Task: estimate the PBEsol on r2SCAN geometries result for Si migration by the vacancy mechanism in Mo2N (I41/amd) (on Mo's site, paired with a vacancy of Mo) (remark: not checked against measurements; the host's order may not be its lowest; the perfect host can distort, which makes this less sure; activation energies built on it missed their lab check).
Answer: 3D migration barrier 2.35 eV and peak energy of the highest impurity–vacancy exchange step, measured from the most strongly bound impurity–vacancy pair 2.35 eV

Task: estimate the PBEsol + Landauer transport result for titanium at a coherent Σ3 (111)[1-10] twin boundary in face-centered cubic rhodium (dopant on Rh site, 5.33 dopant atoms/nm²) (remark: the same calculation in r2SCAN missed its lab check on pure metals' clean boundaries; may not be converged).
Answer: excess specific resistance relative to the clean boundary 0.23 fΩ m², resistance–area product (RA) 0.308 fΩ m², electron reflection coefficient R (mean) 40.4 % and specific Landauer conductance (per unit area) 1.311 ×10¹⁵ S/m²

Q: What does transition-state theory on rev-vdW-DF2//r2SCAN+rVV10 give for the reaction SiH4(g) → SiH3* + H* (dissociative adsorption) at two top atoms that surface each other across a trough (bare Si and bare Si) on otherwise H-covered Si(110) (1.25 nm² cell) (remark: r2SCAN+rVV10 missed its lab check on barriers; a barrierless path may exist)?
A: The decadic logarithm of the rate per available site in 1/s, from the gas phase over the barrier, at 1 Torr and 400 °C is 4.4, the decadic logarithm of the rate per available site in 1/s, from the gas phase over the barrier, at 1 Torr and 600 °C is 4.3, the decadic logarithm of the rate per available site in 1/s, from the gas phase over the barrier, at 1 Torr and 800 °C is 4.3 and the decadic logarithm of the rate per available site in 1/s, from the gas phase over the barrier, at 1 Torr and 1000 °C is 4.3.

Q: What does transition-state theory on ωB97M-V//r2SCAN+rVV10 give for Mo(CO)6 adsorbed on a full inhibitor layer of iodoethane (bound by EtI + H* → C2H5* + HI; 4.5 per nm²) on amorphous Al2O3 with 7.2 OH/nm² (10 Pa gas pressure, 1.11 nm² cell) (remark: not checked against measurements; one patch of a glass that a learned potential made; the slab has a lower form; with estimated vibrations)?
A: The log10 of the equilibrium fractional coverage by the intact molecule at 250 °C, ignoring reactions is -6.8.